compound	functional	wave-like tunneling fraction of κ$_{L}$ at 300 K from the Boltzmann transport equation with HSE06 [%]	max-to-min anisotropy ratio of the phonon thermal conductivity at 300 K from HSE06 BTE calculations	κ$_{L}$ along the lowest-κ direction at 300 K (HSE06, BTE) [W/m·K]	phonon ⟨Γ/ω⟩ at 300 K (HSE06, BTE) [%]	average lattice thermal conductivity at 300 K (HSE06) [W/m·K]
corundum-type Mg$_{4}$Ta$_{2}$O$_{9}$	Boltzmann equation in the hybrid HSE06	7.64	1.16	6.86	1.73	7.22